Simulation summary

When interstitial C (Cᵢ) in m-ZrO₂ (charge -1, spin 1/2, about C1 symmetry, nucleus: O with 4 Zr at 2.13 to 2.34 Å, 2.62 Å from the atom with the most spin) is calculated with r2SCAN on HSE06 geometries (remark: this charge is never the stable one; in a test radical the isotropic part was over 25% off the all-electron value), the isotropic ¹⁷O HFCC is -6.30 MHz and the uniaxial hyperfine constant b of the oxygen-17 nucleus (A∥ = a + 2b) is -3.16 MHz.